formula; system; functional; remark; first moment of the minority-spin Mn d-derived conduction-band level, measured from the VBM [eV]; onset of the minority-spin Mn d-derived conduction-band states above the VBM [eV]; maximum energy of the minority-spin Mn d level within the conduction band above the VBM [eV]; occupation of the minority-spin Mn d state in the CB [%]; fraction of the minority-spin Mn d conduction-band state localized on Mn [%]
Mn-doped InGaZnO4 (R3m, 11.1% of Ga sites substituted, 1.4×10²¹ cm⁻³); ordered uncharged dopants in a crystal with separate gallium and zinc layers, r2SCAN-optimized lattice of the undoped material, spin-orbit effects ignored; TASK on r2SCAN geometries; not checked against measurements; 4.85; 4.53; 5.59; 0.0; 76